First-principles data

r2SCAN predicts that Re4VN3 [P-6m2] has a G of 234 GPa and an E of 589 GPa.
HSEsol predicts that BiCaK [P4/nmm] has a total magnetic moment per atom of 0.00 μB/atom.
HSE06 predicts that Pb3Sr2F10 [R-3m] has a theoretical band gap of 5.97 eV.
r2SCAN gives IrRh2Ba2B2 [Cmcm] a theoretical band gap of 0.00 eV.
DFT (HSE06) predicts that NiCdF4 [P2/c] (start: HSE06) has an energy gap Eg of the HSE06 starting point for one-shot GW of 4.85 eV.
r²SCAN+U gives FeF5 [I4/m] a calculated density of 3.20 g/cc, a decomposition energy ΔEd (compound minus competing phases) of 92 meV atom⁻¹ and a density of states at the Fermi level of 0.75 per eV per atom.
r²SCAN+rVV10 predicts that Mo2BrF5 [Cm] has a heat of formation of -2.25 eV per atom.
PBE gives Rh2VSi [I4/mmm] a total magnetic moment per atom of 0.27 μB/atom.
r²SCAN+rVV10 predicts that ordered Rb0.5K0.5Br [R-3m] has a calculated density of 3.15 g/cc, a decomposition energy ΔEd (compound minus competing phases) of 4 meV atom⁻¹ and a cohesive energy Ec of 3.16 eV per atom.
DD-r²SCANH gives beta-Ca2SiO4 [P21/c] a difference between the lowest direct and fundamental band gaps (E_dir − Eg) in DD-r2SCANH of 0.00 eV.
HSE06 gives PbBi2S4 [C2/m] a theoretical band gap of 1.61 eV.
rev-vdW-DF2 predicts that GeCH3F3 [R3m] has a calculated density of 2.32 g/cc and a decomposition energy ΔEd (compound minus competing phases) of 16 meV atom⁻¹.